Calculated properties

missing oxygen atom in the amorphous InGaZnO4 network (168-atom model no. 7) was studied in HISS + transition-state theory with r2SCAN prefactors (remark: a learned potential made the glass; not checked against measurements; corrected for the glass's own relaxation), where its activation energy of the defect's diffusivity (charge +2, 100 to 400 °C) equals 1.77 eV and its log10 of the diffusivity's Arrhenius prefactor in cm²/s (charge +2, 100 to 400 °C) equals -0.8.

Within HSE06, C substituting for O in monoclinic hafnium dioxide (space group P2_1/c) (3-coordinate O site, mean O–Hf bond length 2.08 Å, spin-only moments 1 μB (charge +5) and 0 μB (charge +4)) (remark: it has rearranged away from the named sites; one charge is never the lowest (negative U); one vibration describes it poorly; such values missed their lab check) is found to have an effective phonon energy (charge +5, along the +5/+4 configuration coordinate) of 38 meV, a Huang Rhys factor (charge +4, from the geometry of charge +5) of 67 and an effective phonon energy (charge +4, along the +5/+4 configuration coordinate) of 42 meV.

interstitial H near the amorphous-SiO2-on-amorphous-InGaZnO4 interface (model 2) (amorphous SiO2 layer, 0.9 Å away from interface 2, bonded to 1 oxygen when the charge is +1 and to 1 zinc when it is -1) was studied in HSE06 (remark: one site in one model; one charge is only metastable; its depth differs with its charge; this method missed its lab check), where its transition level above valence band of amorphous InGaZnO4 (+1/0) equals 5.28 eV, its transition level below conduction band of amorphous InGaZnO4 (+1/0) equals -2.65 eV, its transition level above valence band of amorphous SiO2 (+1/0) equals 6.05 eV, its transition level below conduction band of amorphous SiO2 (+1/0) equals 1.42 eV, its transition level above valence band of amorphous InGaZnO4 (+1/-1) equals 3.44 eV and its transition level below conduction band of amorphous InGaZnO4 (+1/-1) equals -0.82 eV.

Within r²SCAN, Zr3Al (space group Pm-3m) (geometry optimized at the r²SCAN level) is found to have a mean Fermi velocity of 4.16 ×10⁵ m/s.